Computed values

According to HSE06, the (100) face of Li2InSbSe4 (space group I-4m2, no. 119) (slab thickness = 11.1 Å) has a theoretical band gap of 0.4 eV.
According to LDA, the (100) face of Ca2AlF8 (space group C2/m, no. 12) (slab thickness = 13.1 Å) has a surface energy γ of 0.8 J/m^2.